## Y3Si4 in Cmcm
DFT-r2SCAN results
cell parameter a: 3.993 Å
lattice parameter b: 10.53 Å
c: 13.71 Å

## monoclinic Hf2TiSnS8 in C2/m, 2D sheet, 2 layers thick
HSE06+D3(BJ) results
electron affinity χ: 5.57 eV

## rhombohedral Y2PTe in R-3m
DFT-PBEsol results
density of states within about 0.4 eV of the Fermi energy: 0.349 states/eV per atom

## hexagonal FrScSe2 in P63/mmc
DFT-PBEsol results
remark: without LO-TO splitting
highest-frequency Γ mode without LO–TO splitting: 279 cm⁻¹

## tetragonal MnRh4NiGa2 in P4/mmm, Zn_Ni, sublattice concentration 1/4
DFT-PBEsol results
substitution energy E_sub: -1.19 eV

## BaTiS4 in C2/c, (110) surface, 12.7 Å film
DFT-HSE06 results
IP: 5.37 eV

## rhombohedral Pb2Cd2SnSe5 in R-3m, (11-20) surface plane, 4.2 Å thick film
DFT-r2SCAN results
electron affinity χ: 3.39 eV

## monoclinic Ca3Au2Ga7 in C2/m, neutral Ga_Au, 36-atom supercell, referenced to the pure elements
DFT-HSE06 results
remark: doubtful: it includes the strain energy of another functional's geometry
E_form: 0.61 eV

## Ni3Cu in C2/m, (010) surface, 3.7 Å film
PET-OMat-S (machine-learned potential) results
γ_surf: 2.27 J m-2

## W3Se4STe in P1
GLLB-SC results
calculated band gap: 1.45 eV

## ScAlO3 perovskite, Rh_Sc, sublattice concentration 1/8
HISS results
calculated maximum bandgap in the neighbourhood of the Fermi energy: 5.165 eV
calculated HOMO-LUMO energy gap ΔEHL: 5.165 eV

## hexagonal In3P2As in P63mc, neutral As_In (next to 3 As and 1 P), 36-atom supercell
DFT-r2SCAN results
mean outward displacement of first-shell atoms from the defect site: -0.003 Å
greatest distance moved by any host atom: 0.080 Å

## rhombohedral Hf2ZnC in R-3m, (11-20) surface plane, 4.9 Å thick film
DFT-HSE06 results
work function: 3.53 eV

## MnAu3Al2 in C2/m, Mo substituting for Mn, 1 in 6
DFT-PBEsol results
remark: not the ground state; doubtful
cell parameter a: 4.356 Å
lattice parameter b: 13.18 Å
c: 6.587 Å
average nearest-neighbor distance at the 14-coordinate dopant site: 2.921 Å
per-atom volume change ΔV/V0: 0.178 %

## tetragonal ordered ZnS0.8Te0.2 in I-4, (100) surface plane, 8.7 Å thick film
DFT-PBEsol results
calculated band gap: 1.77 eV

## trigonal Zr6MnS2 in P31m
HISS results
highest spin magnetic moment among all atomic sites: 3.252 μB

## hexagonal Ta2CN in P-6m2, O_N (site 2 of 2), doped with 25% oxygen
DFT-r2SCAN results
cell parameter a: 2.987 Å
c: 23.11 Å
average nearest-neighbor distance at the 6-coordinate dopant site: 2.302 Å
per-atom volume change ΔV/V0: 0.451 %

## Hf2WTiO8 in Imm2
DFT-HSE06 results
remark: doubtful: it includes the strain energy of another functional's geometry
enthalpy of formation: -2.98 eV per atom

## cubic HfTiMoCo in F-43m, Ru_Co, sublattice concentration 1/8
DFT-r2SCAN results
density of states within about 0.4 eV of the Fermi energy: 0.907 states/eV per atom

## Ba2Y2Bi2S in I4/mmm, (100) surface, 12.9 Å film
DFT-r2SCAN results
work function: 2.61 eV

## tetragonal BaRuP in P4/nmm, (100) surface plane, 4.0 Å thick film
vdW-DF2 results
work function: 3.74 eV

## orthorhombic Y2Se2Te in Immm
DFT-HSE06 results
calculated band gap: 2.21 eV

## SrGeV2O8 in P-3, neutral O vacancy (1-fold site), 36-atom cell, from the pure elements
MS1 results
remark: doubtful: it includes the strain energy of another functional's geometry
E_form: 3.84 eV

## Cs2BaCd2O4 in C2/m
DFT-HSE06 results
enthalpy of formation: -1.41 eV per atom

## trigonal MnIr3Al2 in P-3m1, Hg_Al, sublattice concentration 1/12
DFT-PBEsol results
remark: doubtful
total spin moment per cell: 23.64 μB

## FeCoPd2 in I4/mmm
PBEsol+DMFT results
largest screened d-shell local moment in the paramagnetic phase: 2.856 μB
largest unscreened (instantaneous) d-shell local moment: 2.983 μB

## monoclinic FeIr2 in C2/m
HSE12s results
remark: not the ground state
density of states within about 0.2 eV of the Fermi energy: 0.472 states/eV per atom
electron spin polarization in an energy window around EF: -14.47 %
highest spin magnetic moment among all atomic sites: 3.706 μB

## orthorhombic Al2BP3 in Imm2, (100) surface plane, 3.6 Å thick film
HSE12s results
calculated band gap: 2.65 eV

## C1b MnRhSb, (110) surface plane, 8.5 Å thick film
DFT-PBEsol results
density of states within about 0.2 eV of the Fermi energy: 0.752 states/eV per atom
electron spin polarization in an energy window around EF: -3.19 %
highest spin magnetic moment among all atomic sites: 3.862 μB

## monoclinic InGa3AlSb5 in Cm, (010) surface plane, 8.8 Å thick film
HISS+SOC results
IP: 5.12 eV

## tetragonal Sr2MgAu4Ge3 in P-4m2, neutral V_Au (site 3 of 3), 30-atom supercell, referenced to the pure elements
DFT-r2SCAN results
E_form: 1.55 eV

## bixbyite Sc2O3, Si_O, sublattice concentration 1/24
DFT-HSE06 results
cell parameter a: 9.919 Å
average nearest-neighbor distance at the 4-coordinate dopant site: 2.353 Å
per-atom volume change ΔV/V0: 2.838 %